First-principles data

In₄NAs₃ [Amm2]; HSEsol; calculated bandgap: 0.00 eV
MgBe₃O₄ [P6₃mc]; HSE; calculated bandgap: 7.66 eV
YRhP [P-62m]; PET-OMat-S (machine-learned potential); G_Hill: 51.53 GPa; Hill-averaged Young's modulus: 136.8 GPa; C11: 178.8 GPa; C12: 91.95 GPa; C13: 112.9 GPa; C33: 200.3 GPa
Ta₈Ag [I4/mmm]; EAM (force field) (remark: without LO-TO splitting); highest optical phonon frequency at Γ: 160 cm-1
ScZr3 [P-6m2]; GGA-PBEsol; V/N: 22.6 Å^3/atom
Ti4MoIr3 [P4/mmm]; SevenNet-l3i5 (machine-learned potential) (remark: without LO-TO splitting); highest optical phonon frequency at Γ: 260 cm-1
ordered Mg₀.₂Cd₀.₈S₀.₄Se₀.₆ [R3m], -3% uniaxial strain along [0001]; r2SCAN+rVV10; V/N: 26.2 Å^3/atom
ordered In₀.₅Al₀.₅P₀.₇₅Sb₀.₂₅ [R3m], +1% biaxial strain in the (11-20) plane; evGW@r2SCAN; calculated bandgap: 1.30 eV
ordered PbS₀.₆Se₀.₄ [R-3m]; GGA-PBEsol; lowest Γ-point phonon frequency excluding acoustic modes (imaginary reported as negative): 32.46 cm-1
Sc₂ZrMg [Pmmm]; HSE; average Fermi velocity: 2.515 10⁵ m/s
AlGa4N3O3 [Pmm2]; GGA-PBEsol; aggregate shear-wave velocity V_S: 3.114 km s⁻¹; Debye temperature from elastic constants: 452.0 K
TiB3N4 [Pm]; PET-MAD-S 1.6 (machine-learned potential); G_Hill: 163.0 GPa; Hill-averaged Young's modulus: 395.8 GPa; Poisson's ratio (Hill): 0.214; polycrystalline longitudinal sound velocity: 11.10 km s⁻¹; aggregate shear-wave velocity V_S: 6.698 km s⁻¹; Debye temperature from elastic constants: 1112 K
Mo₂Cu [I4/mmm]; r2SCAN-L; DOS near E_F (about ±0.2 eV): 1.070 states/eV per atom; average Fermi velocity: 2.670 10⁵ m/s
ordered In₀.₂₅Al₀.₇₅Sb₀.₂₅As₀.₇₅ [Pm], on the lattice of InGa3SbAs3; MACE-MPA-0 (machine-learned potential); lowest Γ-point phonon frequency excluding acoustic modes (imaginary reported as negative): 50.98 cm-1
CoNi₃Mn₂ [P3m1]; MACE-MPA-0 (machine-learned potential); lowest Γ-point phonon frequency excluding acoustic modes (imaginary reported as negative): 69.39 cm-1
ordered Cd₀.₂₅Zn₀.₇₅Te₀.₂₅S₀.₂₅Se₀.₅ [Amm2]; GGA-PBEsol (remark: without LO-TO splitting); highest optical phonon frequency at Γ: 262 cm-1